According to DFT (r2SCAN), the V_{Sn}× defect in hexagonal Hf₆RhSn₂ in P-62m (27-atom cell, from the pure elements) has a formation energy of 3.49 eV.